Simulation summary

compound, space group, functional, remark, enthalpy of mixing ΔH_mix from the F-43m end members ZrRhSb and ZrRhBi [meV/atom]
Zr4Rh4BiSb3, "P-43m, cubic", DFT-HSE06, doubtful: it includes the strain energy of another functional's geometry, 1.701